r²SCAN+rVV10 predicts that KPaS3 in R-3 has an energy above hull of 0.0 meV/atom, a cohesive energy of 5.19 eV/atom, a density of 4.11 g/cm³ and a formation energy with spin-orbit coupling of -1.800 eV/atom.

r²SCAN+rVV10 predicts that KAg3Br6 in No. 65 has a unscreened plasma energy of free electrons of 1.56 eV, a least unscreened plasma energy over polarisations of 0.86 eV, a lowest plasmon of 1.45 eV, a width of clear window above plasmon of 0.00 eV, a sunlight absorbed by an opaque piece of 75 % and a daylight through a 10 nm film of 83 %.